Calculated properties

## Hf2NbSi2(100) in P4/mbm, No. 127
DFT-r2SCAN results
electron work function: 3.98 eV

## GaAlSb2 in I-42d, No. 122
DD-r²SCANH with spin-orbit coupling results
calculated bandgap: 1.24 eV

## WRe2Rh3 in P2/c
DFT-r2SCAN results
E_form: -0.21 eV per atom

## MoCo2Zn in Fm-3m, No. 225
DFT-r2SCAN results
largest atomic magnetic moment: 1.15 μB
magnetization: 0.48 T
modulus of the electron spin polarization P(E_F): 72 %
energetic preference for ferromagnetism over the lowest-lying alternative ordering: 12 meV per magnetic atom